First-principles data

compound  functional  remark  Δ<sub>r</sub>E for separately adsorbed species [eV]
surface reaction cyclo[CCCH<sub>2</sub>CH<sub>2</sub>CHCHCH<sub>2</sub>CH](ads) → cyclo[CCCH<sub>2</sub>CH<sub>2</sub>CCHCH<sub>2</sub>CH](ads) + H(ads) on Ru(0001)  r2SCAN+rVV10//rev-vdW-DF2  not checked against measurements  -0.15
the reaction cyclo[CH2CH2CH2CH2CHCH]* → cyclo[CH2CH2CH2CHCHCH]* + H* on Mo(321)  r2SCAN+rVV10//rev-vdW-DF2  not checked against measurements  -0.84